Relaxed structures from a DFT study of an adlayer of CH3 on Al/Cu-terminated η2-CuAl(001) (axes b < c < a)

They can include metastable forms and reference structures, such as a clean host or a free molecule. Learned potentials proposed many of the starting structures, and made any amorphous part.

A slab (Al60CCu55H3), relaxed in rev-vdW-DF2 with the first 80 atoms held:
119
Lattice="11.861 0 0 -5.7262 10.3872 0 0 0 27.5" pbc="T T F"
Al 3.222 1.439 6
Cu 5.719 1.651 6.026
Al -0.295 3.516 6
Cu 2.202 3.728 6.026
Al 8.048 5.594 6
Cu -1.315 5.806 6.026
Al 4.531 7.671 6
Cu 7.028 7.883 6.026
Al 1.013 9.749 6
Cu 3.511 9.961 6.026
Al 8.217 1.863 6.053
Al 4.699 3.94 6.053
Al 1.182 6.018 6.053
Al -2.335 8.095 6.053
Al 6.008 10.173 6.053
Cu 1.074 1.818 7.314
Cu 9.417 3.895 7.314
Cu 5.9 5.973 7.314
Cu 2.382 8.05 7.314
Cu -1.135 10.128 7.314
Cu 10.333 1.429 7.399
Cu 6.815 3.507 7.399
Cu 3.298 5.584 7.399
Cu -0.219 7.662 7.399
Cu -3.737 9.739 7.399
Al 5.745 1.694 8.638
Al 2.228 3.772 8.638
Al -1.29 5.849 8.638
Al 7.054 7.926 8.638
Al 3.536 10.004 8.638
Al 2.954 0.985 8.86
Al -0.563 3.063 8.86
Al 7.78 5.14 8.86
Al 4.263 7.217 8.86
Al 0.745 9.295 8.86
Al 0.163 0.276 9.083
Al 8.507 2.353 9.083
Al 4.989 4.431 9.083
Al 1.472 6.508 9.083
Al -2.046 8.586 9.083
Cu 7.436 0.541 10.321
Cu 3.919 2.618 10.321
Cu 0.401 4.696 10.321
Cu -3.116 6.773 10.321
Cu 5.227 8.851 10.321
Cu 4.834 0.152 10.406
Cu 1.317 2.229 10.406
Cu -2.201 4.307 10.406
Cu 6.143 6.384 10.406
Cu 2.625 8.462 10.406
Al 9.552 0.107 11.668
Cu 0.189 0.319 11.694
Al 2.686 0.531 11.72
Al 6.035 2.185 11.668
Cu 8.532 2.397 11.694
Al -0.832 2.608 11.72
Al 2.517 4.262 11.668
Cu 5.015 4.474 11.694
Al 7.512 4.686 11.72
Al -1 6.34 11.668
Cu 1.497 6.551 11.694
Al 3.995 6.763 11.72
Al -4.518 8.417 11.668
Cu -2.02 8.629 11.694
Al 0.477 8.841 11.72
Cu 7.404 0.486 12.982
Cu 3.886 2.564 12.982
Cu 0.369 4.641 12.982
Cu -3.148 6.718 12.982
Cu 5.195 8.796 12.982
Cu 4.802 0.097 13.067
Cu 1.284 2.175 13.067
Cu -2.233 4.252 13.067
Cu 6.111 6.33 13.067
Cu 2.593 8.407 13.067
Al 0.214 0.362 14.305
Al 8.557 2.44 14.305
Al 5.04 4.517 14.305
Al 1.523 6.595 14.305
Al -1.995 8.672 14.305
Al 5.781 1.766 14.534
Al -1.245 5.915 14.534
Al 7.095 7.995 14.534
Al 3.576 10.073 14.534
Al 2.235 3.784 14.621
Al 3.01 1.003 14.73
Al -0.574 3.12 14.73
Al 7.808 5.195 14.755
Al 4.297 7.275 14.753
Al 0.78 9.346 14.755
Cu 3.225 5.461 16.042
Cu 10.259 1.292 16.07
Cu 6.74 3.376 16.068
Cu -0.297 7.532 16.068
Cu -3.821 9.608 16.07
Cu 7.693 0.99 16.179
Cu 4.159 3.08 16.176
Cu 0.689 5.129 16.176
Cu -2.847 7.216 16.179
Cu 5.499 9.31 16.193
Al 0.634 1.073 17.107
Al 8.947 3.083 17.109
Al 5.418 5.16 17.108
Al 1.903 7.235 17.108
Al -1.619 9.323 17.109
Cu 3.056 1.166 17.212
Cu -0.454 3.239 17.212
Al 5.51 1.344 17.318
Cu 7.887 5.304 17.261
Al -1.483 5.474 17.318
Cu 4.362 7.386 17.259
Al 6.836 7.549 17.309
Cu 0.838 9.467 17.261
Al 3.311 9.631 17.309
Al 2.08 3.522 17.677
C 2.408 4.079 19.557
H 3.487 4.155 19.77
H 1.945 5.055 19.773
H 1.977 3.338 20.25

A slab (Al60CCu55H3), relaxed in rev-vdW-DF2 with the first 80 atoms held:
119
Lattice="11.861 0 0 -5.7262 10.3872 0 0 0 27.5" pbc="T T F"
Al 3.222 1.439 6
Cu 5.719 1.651 6.026
Al -0.295 3.516 6
Cu 2.202 3.728 6.026
Al 8.048 5.594 6
Cu -1.315 5.806 6.026
Al 4.531 7.671 6
Cu 7.028 7.883 6.026
Al 1.013 9.749 6
Cu 3.511 9.961 6.026
Al 8.217 1.863 6.053
Al 4.699 3.94 6.053
Al 1.182 6.018 6.053
Al -2.335 8.095 6.053
Al 6.008 10.173 6.053
Cu 1.074 1.818 7.314
Cu 9.417 3.895 7.314
Cu 5.9 5.973 7.314
Cu 2.382 8.05 7.314
Cu -1.135 10.128 7.314
Cu 10.333 1.429 7.399
Cu 6.815 3.507 7.399
Cu 3.298 5.584 7.399
Cu -0.219 7.662 7.399
Cu -3.737 9.739 7.399
Al 5.745 1.694 8.638
Al 2.228 3.772 8.638
Al -1.29 5.849 8.638
Al 7.054 7.926 8.638
Al 3.536 10.004 8.638
Al 2.954 0.985 8.86
Al -0.563 3.063 8.86
Al 7.78 5.14 8.86
Al 4.263 7.217 8.86
Al 0.745 9.295 8.86
Al 0.163 0.276 9.083
Al 8.507 2.353 9.083
Al 4.989 4.431 9.083
Al 1.472 6.508 9.083
Al -2.046 8.586 9.083
Cu 7.436 0.541 10.321
Cu 3.919 2.618 10.321
Cu 0.401 4.696 10.321
Cu -3.116 6.773 10.321
Cu 5.227 8.851 10.321
Cu 4.834 0.152 10.406
Cu 1.317 2.229 10.406
Cu -2.201 4.307 10.406
Cu 6.143 6.384 10.406
Cu 2.625 8.462 10.406
Al 9.552 0.107 11.668
Cu 0.189 0.319 11.694
Al 2.686 0.531 11.72
Al 6.035 2.185 11.668
Cu 8.532 2.397 11.694
Al -0.832 2.608 11.72
Al 2.517 4.262 11.668
Cu 5.015 4.474 11.694
Al 7.512 4.686 11.72
Al -1 6.34 11.668
Cu 1.497 6.551 11.694
Al 3.995 6.763 11.72
Al -4.518 8.417 11.668
Cu -2.02 8.629 11.694
Al 0.477 8.841 11.72
Cu 7.404 0.486 12.982
Cu 3.886 2.564 12.982
Cu 0.369 4.641 12.982
Cu -3.148 6.718 12.982
Cu 5.195 8.796 12.982
Cu 4.802 0.097 13.067
Cu 1.284 2.175 13.067
Cu -2.233 4.252 13.067
Cu 6.111 6.33 13.067
Cu 2.593 8.407 13.067
Al 0.214 0.362 14.305
Al 8.557 2.44 14.305
Al 5.04 4.517 14.305
Al 1.523 6.595 14.305
Al -1.995 8.672 14.305
Al 5.79 1.76 14.534
Al 2.269 3.84 14.534
Al -1.25 5.918 14.534
Al 7.09 7.998 14.534
Al 3.544 10.017 14.621
Al 4.318 7.236 14.73
Al 0.735 9.352 14.73
Al 2.982 1.04 14.755
Al -0.529 3.12 14.753
Al 7.815 5.191 14.755
Cu 10.26 1.306 16.042
Cu 6.738 3.377 16.068
Cu 3.214 5.453 16.07
Cu -0.293 7.525 16.07
Cu -3.813 9.609 16.068
Cu 7.724 0.974 16.176
Cu 4.188 3.061 16.179
Cu 0.672 5.155 16.193
Cu -2.859 7.223 16.179
Cu 5.468 9.312 16.176
Al 0.592 1.005 17.107
Al 8.938 3.08 17.108
Al 5.416 5.168 17.109
Al 1.942 7.305 17.107
Al -1.606 9.316 17.109
Cu 4.364 7.399 17.212
Cu 0.855 9.471 17.212
Cu 3.061 1.149 17.261
Al 5.551 1.319 17.317
Cu -0.464 3.231 17.259
Al 2.01 3.395 17.309
Cu 7.872 5.312 17.261
Al -1.515 5.476 17.308
Al 6.819 7.576 17.318
Al 3.389 9.755 17.677
C 3.717 10.312 19.557
H 10.521 0.025 19.763
H 8.958 0.888 19.779
H 3.308 9.558 20.249

A slab (Al60CCu55H3), relaxed in rev-vdW-DF2 with the first 80 atoms held:
119
Lattice="11.861 0 0 -5.7262 10.3872 0 0 0 27.5" pbc="T T F"
Al 3.222 1.439 6
Cu 5.719 1.651 6.026
Al -0.295 3.516 6
Cu 2.202 3.728 6.026
Al 8.048 5.594 6
Cu -1.315 5.806 6.026
Al 4.531 7.671 6
Cu 7.028 7.883 6.026
Al 1.013 9.749 6
Cu 3.511 9.961 6.026
Al 8.217 1.863 6.053
Al 4.699 3.94 6.053
Al 1.182 6.018 6.053
Al -2.335 8.095 6.053
Al 6.008 10.173 6.053
Cu 1.074 1.818 7.314
Cu 9.417 3.895 7.314
Cu 5.9 5.973 7.314
Cu 2.382 8.05 7.314
Cu -1.135 10.128 7.314
Cu 10.333 1.429 7.399
Cu 6.815 3.507 7.399
Cu 3.298 5.584 7.399
Cu -0.219 7.662 7.399
Cu -3.737 9.739 7.399
Al 5.745 1.694 8.638
Al 2.228 3.772 8.638
Al -1.29 5.849 8.638
Al 7.054 7.926 8.638
Al 3.536 10.004 8.638
Al 2.954 0.985 8.86
Al -0.563 3.063 8.86
Al 7.78 5.14 8.86
Al 4.263 7.217 8.86
Al 0.745 9.295 8.86
Al 0.163 0.276 9.083
Al 8.507 2.353 9.083
Al 4.989 4.431 9.083
Al 1.472 6.508 9.083
Al -2.046 8.586 9.083
Cu 7.436 0.541 10.321
Cu 3.919 2.618 10.321
Cu 0.401 4.696 10.321
Cu -3.116 6.773 10.321
Cu 5.227 8.851 10.321
Cu 4.834 0.152 10.406
Cu 1.317 2.229 10.406
Cu -2.201 4.307 10.406
Cu 6.143 6.384 10.406
Cu 2.625 8.462 10.406
Al 9.552 0.107 11.668
Cu 0.189 0.319 11.694
Al 2.686 0.531 11.72
Al 6.035 2.185 11.668
Cu 8.532 2.397 11.694
Al -0.832 2.608 11.72
Al 2.517 4.262 11.668
Cu 5.015 4.474 11.694
Al 7.512 4.686 11.72
Al -1 6.34 11.668
Cu 1.497 6.551 11.694
Al 3.995 6.763 11.72
Al -4.518 8.417 11.668
Cu -2.02 8.629 11.694
Al 0.477 8.841 11.72
Cu 7.404 0.486 12.982
Cu 3.886 2.564 12.982
Cu 0.369 4.641 12.982
Cu -3.148 6.718 12.982
Cu 5.195 8.796 12.982
Cu 4.802 0.097 13.067
Cu 1.284 2.175 13.067
Cu -2.233 4.252 13.067
Cu 6.111 6.33 13.067
Cu 2.593 8.407 13.067
Al 0.214 0.362 14.305
Al 8.557 2.44 14.305
Al 5.04 4.517 14.305
Al 1.523 6.595 14.305
Al -1.995 8.672 14.305
Al 5.778 1.761 14.527
Al 2.267 3.838 14.524
Al -1.248 5.91 14.527
Al 7.106 8.002 14.522
Al 3.578 10.086 14.522
Al 2.976 1.026 14.745
Al -0.538 3.101 14.745
Al 7.808 5.191 14.755
Al 4.292 7.266 14.756
Al 0.777 9.343 14.755
Cu 10.3 1.263 16.088
Cu 6.735 3.363 16.066
Cu 3.212 5.439 16.071
Cu -0.307 7.522 16.067
Cu 5.474 9.268 16.125
Cu -3.866 9.63 16.088
Cu 7.691 0.971 16.167
Cu 4.167 3.052 16.17
Cu 0.661 5.123 16.17
Cu -2.863 7.205 16.167
Al 8.934 3.036 17.117
Al 5.409 5.139 17.121
Al 1.889 7.218 17.121
Al -1.655 9.29 17.117
Cu 3.03 1.119 17.232
Cu -0.483 3.193 17.232
Al 1.934 3.275 17.241
Al 5.501 1.301 17.293
Cu 7.874 5.284 17.258
Al -1.516 5.445 17.293
Cu 4.351 7.368 17.264
Al 6.822 7.542 17.285
Cu 0.826 9.447 17.258
Al 3.31 9.615 17.284
Al 0.47 0.796 17.651
C 0.194 0.319 19.566
H 10.986 0.21 19.812
H -5.028 9.761 19.827
H 0.609 1.111 20.211

A slab (Al60C5Cu55H15), relaxed in rev-vdW-DF2 with the first 80 atoms held:
135
Lattice="11.861 0 0 -5.7262 10.3872 0 0 0 27.5" pbc="T T F"
Al 3.222 1.439 6
Cu 5.719 1.651 6.026
Al -0.295 3.516 6
Cu 2.202 3.728 6.026
Al 8.048 5.594 6
Cu -1.315 5.806 6.026
Al 4.531 7.671 6
Cu 7.028 7.883 6.026
Al 1.013 9.749 6
Cu 3.511 9.961 6.026
Al 8.217 1.863 6.053
Al 4.699 3.94 6.053
Al 1.182 6.018 6.053
Al -2.335 8.095 6.053
Al 6.008 10.173 6.053
Cu 1.074 1.818 7.314
Cu 9.417 3.895 7.314
Cu 5.9 5.973 7.314
Cu 2.382 8.05 7.314
Cu -1.135 10.128 7.314
Cu 10.333 1.429 7.399
Cu 6.815 3.507 7.399
Cu 3.298 5.584 7.399
Cu -0.219 7.662 7.399
Cu -3.737 9.739 7.399
Al 5.745 1.694 8.638
Al 2.228 3.772 8.638
Al -1.29 5.849 8.638
Al 7.054 7.926 8.638
Al 3.536 10.004 8.638
Al 2.954 0.985 8.86
Al -0.563 3.063 8.86
Al 7.78 5.14 8.86
Al 4.263 7.217 8.86
Al 0.745 9.295 8.86
Al 0.163 0.276 9.083
Al 8.507 2.353 9.083
Al 4.989 4.431 9.083
Al 1.472 6.508 9.083
Al -2.046 8.586 9.083
Cu 7.436 0.541 10.321
Cu 3.919 2.618 10.321
Cu 0.401 4.696 10.321
Cu -3.116 6.773 10.321
Cu 5.227 8.851 10.321
Cu 4.834 0.152 10.406
Cu 1.317 2.229 10.406
Cu -2.201 4.307 10.406
Cu 6.143 6.384 10.406
Cu 2.625 8.462 10.406
Al 9.552 0.107 11.668
Cu 0.189 0.319 11.694
Al 2.686 0.531 11.72
Al 6.035 2.185 11.668
Cu 8.532 2.397 11.694
Al -0.832 2.608 11.72
Al 2.517 4.262 11.668
Cu 5.015 4.474 11.694
Al 7.512 4.686 11.72
Al -1 6.34 11.668
Cu 1.497 6.551 11.694
Al 3.995 6.763 11.72
Al -4.518 8.417 11.668
Cu -2.02 8.629 11.694
Al 0.477 8.841 11.72
Cu 7.404 0.486 12.982
Cu 3.886 2.564 12.982
Cu 0.369 4.641 12.982
Cu -3.148 6.718 12.982
Cu 5.195 8.796 12.982
Cu 4.802 0.097 13.067
Cu 1.284 2.175 13.067
Cu -2.233 4.252 13.067
Cu 6.111 6.33 13.067
Cu 2.593 8.407 13.067
Al 0.214 0.362 14.305
Al 8.557 2.44 14.305
Al 5.04 4.517 14.305
Al 1.523 6.595 14.305
Al -1.995 8.672 14.305
Al 5.754 1.708 14.635
Al 2.236 3.786 14.635
Al -1.281 5.863 14.635
Al 7.062 7.941 14.635
Al 3.545 10.018 14.635
Al 2.968 1.01 14.681
Al -0.549 3.087 14.681
Al 7.794 5.165 14.681
Al 4.277 7.242 14.681
Al 0.76 9.319 14.681
Cu 10.268 1.315 16.026
Cu 6.751 3.393 16.027
Cu 3.233 5.47 16.026
Cu -0.284 7.548 16.027
Cu -3.802 9.625 16.026
Cu 7.721 1.019 16.181
Cu 4.203 3.097 16.181
Cu 0.686 5.174 16.181
Cu -2.832 7.252 16.181
Cu 5.512 9.329 16.181
Al 0.648 1.088 17.07
Cu 3.084 1.195 17.142
Al 8.991 3.166 17.07
Cu -0.433 3.272 17.142
Al 5.474 5.243 17.07
Cu 7.91 5.349 17.142
Al 1.956 7.32 17.07
Cu 4.393 7.427 17.141
Al -1.561 9.398 17.07
Cu 0.875 9.504 17.142
Al 5.626 1.488 17.677
Al 2.109 3.565 17.677
Al -1.409 5.642 17.677
Al 6.935 7.72 17.677
Al 3.418 9.797 17.677
C 5.937 2.003 19.569
C 2.419 4.081 19.569
C -1.099 6.157 19.569
C 7.245 8.236 19.569
C 3.727 10.311 19.57
H 10.438 0.399 19.704
H 6.925 2.471 19.703
H 3.407 4.551 19.703
H -0.112 6.628 19.703
H -3.627 8.705 19.703
H 8.684 0.631 19.919
H 5.172 2.716 19.916
H 1.653 4.793 19.916
H -1.865 6.868 19.917
H 6.481 8.95 19.915
H 5.89 1.115 20.221
H 2.374 3.193 20.221
H -1.142 5.269 20.22
H 7.199 7.349 20.221
H 3.687 9.422 20.22

A slab (Al60C5Cu55H15), relaxed in rev-vdW-DF2 with the first 80 atoms held:
135
Lattice="11.861 0 0 -5.7262 10.3872 0 0 0 27.5" pbc="T T F"
Al 3.222 1.439 6
Cu 5.719 1.651 6.026
Al -0.295 3.516 6
Cu 2.202 3.728 6.026
Al 8.048 5.594 6
Cu -1.315 5.806 6.026
Al 4.531 7.671 6
Cu 7.028 7.883 6.026
Al 1.013 9.749 6
Cu 3.511 9.961 6.026
Al 8.217 1.863 6.053
Al 4.699 3.94 6.053
Al 1.182 6.018 6.053
Al -2.335 8.095 6.053
Al 6.008 10.173 6.053
Cu 1.074 1.818 7.314
Cu 9.417 3.895 7.314
Cu 5.9 5.973 7.314
Cu 2.382 8.05 7.314
Cu -1.135 10.128 7.314
Cu 10.333 1.429 7.399
Cu 6.815 3.507 7.399
Cu 3.298 5.584 7.399
Cu -0.219 7.662 7.399
Cu -3.737 9.739 7.399
Al 5.745 1.694 8.638
Al 2.228 3.772 8.638
Al -1.29 5.849 8.638
Al 7.054 7.926 8.638
Al 3.536 10.004 8.638
Al 2.954 0.985 8.86
Al -0.563 3.063 8.86
Al 7.78 5.14 8.86
Al 4.263 7.217 8.86
Al 0.745 9.295 8.86
Al 0.163 0.276 9.083
Al 8.507 2.353 9.083
Al 4.989 4.431 9.083
Al 1.472 6.508 9.083
Al -2.046 8.586 9.083
Cu 7.436 0.541 10.321
Cu 3.919 2.618 10.321
Cu 0.401 4.696 10.321
Cu -3.116 6.773 10.321
Cu 5.227 8.851 10.321
Cu 4.834 0.152 10.406
Cu 1.317 2.229 10.406
Cu -2.201 4.307 10.406
Cu 6.143 6.384 10.406
Cu 2.625 8.462 10.406
Al 9.552 0.107 11.668
Cu 0.189 0.319 11.694
Al 2.686 0.531 11.72
Al 6.035 2.185 11.668
Cu 8.532 2.397 11.694
Al -0.832 2.608 11.72
Al 2.517 4.262 11.668
Cu 5.015 4.474 11.694
Al 7.512 4.686 11.72
Al -1 6.34 11.668
Cu 1.497 6.551 11.694
Al 3.995 6.763 11.72
Al -4.518 8.417 11.668
Cu -2.02 8.629 11.694
Al 0.477 8.841 11.72
Cu 7.404 0.486 12.982
Cu 3.886 2.564 12.982
Cu 0.369 4.641 12.982
Cu -3.148 6.718 12.982
Cu 5.195 8.796 12.982
Cu 4.802 0.097 13.067
Cu 1.284 2.175 13.067
Cu -2.233 4.252 13.067
Cu 6.111 6.33 13.067
Cu 2.593 8.407 13.067
Al 0.214 0.362 14.305
Al 8.557 2.44 14.305
Al 5.04 4.517 14.305
Al 1.523 6.595 14.305
Al -1.995 8.672 14.305
Al 5.754 1.708 14.635
Al 2.236 3.786 14.634
Al -1.281 5.863 14.635
Al 7.062 7.941 14.635
Al 3.545 10.018 14.634
Al 2.968 1.01 14.681
Al -0.549 3.087 14.681
Al 7.795 5.165 14.681
Al 4.276 7.242 14.681
Al 0.76 9.319 14.681
Cu 10.268 1.315 16.027
Cu 6.751 3.393 16.026
Cu 3.233 5.47 16.027
Cu -0.284 7.548 16.027
Cu -3.802 9.625 16.026
Cu 7.721 1.019 16.181
Cu 4.202 3.096 16.178
Cu 0.686 5.174 16.181
Cu -2.832 7.251 16.179
Cu 5.511 9.329 16.18
Al 0.648 1.089 17.069
Cu 3.085 1.194 17.14
Al 8.991 3.166 17.07
Cu -0.433 3.273 17.141
Al 5.475 5.244 17.069
Cu 7.911 5.35 17.142
Al 1.956 7.321 17.07
Cu 4.394 7.427 17.14
Al -1.561 9.398 17.069
Cu 0.875 9.505 17.142
Al 5.628 1.491 17.675
Al 2.11 3.565 17.676
Al -1.407 5.644 17.676
Al 6.936 7.722 17.676
Al 3.418 9.797 17.677
C 5.933 2.021 19.564
C 2.416 4.063 19.573
C -1.098 6.158 19.569
C 7.245 8.243 19.566
C 3.726 10.293 19.574
H 10.396 0.46 19.701
H 6.963 2.379 19.721
H 3.349 4.637 19.697
H -0.093 6.587 19.712
H -3.616 8.682 19.706
H 5.243 2.826 19.865
H -1.838 6.901 19.904
H 6.498 8.981 19.901
H 8.633 0.535 19.956
H 1.586 4.675 19.96
H 5.765 1.163 20.235
H 2.488 3.157 20.197
H -1.187 5.274 20.222
H 7.166 7.361 20.223
H 3.776 9.387 20.2

A slab (Al60C5Cu55H15), relaxed in rev-vdW-DF2 with the first 80 atoms held:
135
Lattice="11.861 0 0 -5.7262 10.3872 0 0 0 27.5" pbc="T T F"
Al 3.222 1.439 6
Cu 5.719 1.651 6.026
Al -0.295 3.516 6
Cu 2.202 3.728 6.026
Al 8.048 5.594 6
Cu -1.315 5.806 6.026
Al 4.531 7.671 6
Cu 7.028 7.883 6.026
Al 1.013 9.749 6
Cu 3.511 9.961 6.026
Al 8.217 1.863 6.053
Al 4.699 3.94 6.053
Al 1.182 6.018 6.053
Al -2.335 8.095 6.053
Al 6.008 10.173 6.053
Cu 1.074 1.818 7.314
Cu 9.417 3.895 7.314
Cu 5.9 5.973 7.314
Cu 2.382 8.05 7.314
Cu -1.135 10.128 7.314
Cu 10.333 1.429 7.399
Cu 6.815 3.507 7.399
Cu 3.298 5.584 7.399
Cu -0.219 7.662 7.399
Cu -3.737 9.739 7.399
Al 5.745 1.694 8.638
Al 2.228 3.772 8.638
Al -1.29 5.849 8.638
Al 7.054 7.926 8.638
Al 3.536 10.004 8.638
Al 2.954 0.985 8.86
Al -0.563 3.063 8.86
Al 7.78 5.14 8.86
Al 4.263 7.217 8.86
Al 0.745 9.295 8.86
Al 0.163 0.276 9.083
Al 8.507 2.353 9.083
Al 4.989 4.431 9.083
Al 1.472 6.508 9.083
Al -2.046 8.586 9.083
Cu 7.436 0.541 10.321
Cu 3.919 2.618 10.321
Cu 0.401 4.696 10.321
Cu -3.116 6.773 10.321
Cu 5.227 8.851 10.321
Cu 4.834 0.152 10.406
Cu 1.317 2.229 10.406
Cu -2.201 4.307 10.406
Cu 6.143 6.384 10.406
Cu 2.625 8.462 10.406
Al 9.552 0.107 11.668
Cu 0.189 0.319 11.694
Al 2.686 0.531 11.72
Al 6.035 2.185 11.668
Cu 8.532 2.397 11.694
Al -0.832 2.608 11.72
Al 2.517 4.262 11.668
Cu 5.015 4.474 11.694
Al 7.512 4.686 11.72
Al -1 6.34 11.668
Cu 1.497 6.551 11.694
Al 3.995 6.763 11.72
Al -4.518 8.417 11.668
Cu -2.02 8.629 11.694
Al 0.477 8.841 11.72
Cu 7.404 0.486 12.982
Cu 3.886 2.564 12.982
Cu 0.369 4.641 12.982
Cu -3.148 6.718 12.982
Cu 5.195 8.796 12.982
Cu 4.802 0.097 13.067
Cu 1.284 2.175 13.067
Cu -2.233 4.252 13.067
Cu 6.111 6.33 13.067
Cu 2.593 8.407 13.067
Al 0.214 0.362 14.305
Al 8.557 2.44 14.305
Al 5.04 4.517 14.305
Al 1.523 6.595 14.305
Al -1.995 8.672 14.305
Al 5.754 1.708 14.635
Al 2.236 3.786 14.635
Al -1.281 5.863 14.635
Al 7.063 7.941 14.635
Al 3.545 10.018 14.635
Al 2.968 1.01 14.681
Al -0.549 3.087 14.681
Al 7.794 5.165 14.681
Al 4.277 7.242 14.681
Al 0.759 9.319 14.681
Cu 10.268 1.315 16.027
Cu 6.751 3.393 16.027
Cu 3.233 5.47 16.026
Cu -0.284 7.548 16.027
Cu -3.801 9.625 16.026
Cu 7.721 1.02 16.181
Cu 4.203 3.097 16.18
Cu 0.685 5.175 16.18
Cu -2.831 7.252 16.181
Cu 5.511 9.329 16.179
Al 0.649 1.089 17.069
Cu 3.085 1.195 17.142
Al 8.992 3.167 17.069
Cu -0.433 3.272 17.141
Al 5.474 5.244 17.069
Cu 7.91 5.351 17.142
Al 1.957 7.321 17.069
Cu 4.394 7.427 17.141
Al -1.561 9.399 17.07
Cu 0.876 9.505 17.141
Al 5.628 1.49 17.676
Al 2.11 3.567 17.676
Al -1.407 5.644 17.677
Al 6.936 7.723 17.676
Al 3.419 9.799 17.677
C 5.936 2.002 19.569
C 2.418 4.085 19.568
C -1.1 6.145 19.573
C 7.243 8.245 19.566
C 3.726 10.302 19.572
H 10.404 0.456 19.698
H 6.934 2.447 19.711
H 3.412 4.539 19.706
H -0.145 6.68 19.701
H -3.601 8.641 19.716
H 8.642 0.559 19.946
H 5.186 2.733 19.909
H 1.662 4.811 19.907
H -1.908 6.794 19.946
H 6.526 9.018 19.885
H 5.863 1.116 20.221
H 2.354 3.2 20.221
H -1.072 5.243 20.205
H 7.117 7.373 20.229
H 3.761 9.4 20.204

A slab (Al60C5Cu55H15), relaxed in rev-vdW-DF2 with the first 80 atoms held:
135
Lattice="11.861 0 0 -5.7262 10.3872 0 0 0 27.5" pbc="T T F"
Al 3.222 1.439 6
Cu 5.719 1.651 6.026
Al -0.295 3.516 6
Cu 2.202 3.728 6.026
Al 8.048 5.594 6
Cu -1.315 5.806 6.026
Al 4.531 7.671 6
Cu 7.028 7.883 6.026
Al 1.013 9.749 6
Cu 3.511 9.961 6.026
Al 8.217 1.863 6.053
Al 4.699 3.94 6.053
Al 1.182 6.018 6.053
Al -2.335 8.095 6.053
Al 6.008 10.173 6.053
Cu 1.074 1.818 7.314
Cu 9.417 3.895 7.314
Cu 5.9 5.973 7.314
Cu 2.382 8.05 7.314
Cu -1.135 10.128 7.314
Cu 10.333 1.429 7.399
Cu 6.815 3.507 7.399
Cu 3.298 5.584 7.399
Cu -0.219 7.662 7.399
Cu -3.737 9.739 7.399
Al 5.745 1.694 8.638
Al 2.228 3.772 8.638
Al -1.29 5.849 8.638
Al 7.054 7.926 8.638
Al 3.536 10.004 8.638
Al 2.954 0.985 8.86
Al -0.563 3.063 8.86
Al 7.78 5.14 8.86
Al 4.263 7.217 8.86
Al 0.745 9.295 8.86
Al 0.163 0.276 9.083
Al 8.507 2.353 9.083
Al 4.989 4.431 9.083
Al 1.472 6.508 9.083
Al -2.046 8.586 9.083
Cu 7.436 0.541 10.321
Cu 3.919 2.618 10.321
Cu 0.401 4.696 10.321
Cu -3.116 6.773 10.321
Cu 5.227 8.851 10.321
Cu 4.834 0.152 10.406
Cu 1.317 2.229 10.406
Cu -2.201 4.307 10.406
Cu 6.143 6.384 10.406
Cu 2.625 8.462 10.406
Al 9.552 0.107 11.668
Cu 0.189 0.319 11.694
Al 2.686 0.531 11.72
Al 6.035 2.185 11.668
Cu 8.532 2.397 11.694
Al -0.832 2.608 11.72
Al 2.517 4.262 11.668
Cu 5.015 4.474 11.694
Al 7.512 4.686 11.72
Al -1 6.34 11.668
Cu 1.497 6.551 11.694
Al 3.995 6.763 11.72
Al -4.518 8.417 11.668
Cu -2.02 8.629 11.694
Al 0.477 8.841 11.72
Cu 7.404 0.486 12.982
Cu 3.886 2.564 12.982
Cu 0.369 4.641 12.982
Cu -3.148 6.718 12.982
Cu 5.195 8.796 12.982
Cu 4.802 0.097 13.067
Cu 1.284 2.175 13.067
Cu -2.233 4.252 13.067
Cu 6.111 6.33 13.067
Cu 2.593 8.407 13.067
Al 0.214 0.362 14.305
Al 8.557 2.44 14.305
Al 5.04 4.517 14.305
Al 1.523 6.595 14.305
Al -1.995 8.672 14.305
Al 2.274 3.85 14.514
Al 5.745 1.694 14.629
Al -1.29 5.849 14.629
Al 7.061 7.961 14.623
Al 3.563 10.027 14.623
Al 2.932 1.028 14.699
Al -0.515 3.064 14.699
Al 7.782 5.164 14.669
Al 4.278 7.244 14.7
Al 0.765 9.308 14.669
Cu 6.749 3.375 16.012
Cu -0.302 7.54 16.012
Cu 7.715 0.991 16.15
Cu 10.306 1.281 16.069
Cu 3.218 5.449 16.056
Cu -2.857 7.235 16.149
Cu -3.853 9.644 16.069
Cu 4.211 3.067 16.155
Cu 0.652 5.168 16.156
Cu 5.497 9.307 16.2
Cu 3.062 1.161 17.146
Al 8.973 3.103 17.085
Cu -0.461 3.242 17.146
Al 5.473 5.228 17.059
Cu 7.92 5.305 17.118
Al 1.936 7.317 17.059
Al -1.615 9.356 17.085
Cu 0.822 9.497 17.118
Al 1.983 3.358 17.234
Cu 4.375 7.407 17.162
Al 0.503 0.851 17.607
Al 5.622 1.458 17.646
Al -1.437 5.627 17.646
Al 6.935 7.689 17.657
Al 3.385 9.785 17.657
C 5.889 2.028 19.529
C -1.068 6.136 19.53
C 0.454 0.768 19.594
C 7.309 7.824 19.603
C 3.325 10.176 19.603
H 5.334 2.957 19.738
H 0.013 6.094 19.74
H 9.388 0.808 19.85
H 6.952 2.204 19.755
H -1.423 7.154 19.755
H -3.824 8.611 19.849
H 7.72 6.859 19.942
H 2.283 10.069 19.944
H 1.491 0.775 19.971
H -0.041 1.679 19.971
H 6.075 10.285 20.017
H 5.52 1.253 20.221
H -1.574 5.442 20.221
H 6.388 8.017 20.174
H 3.941 9.464 20.174
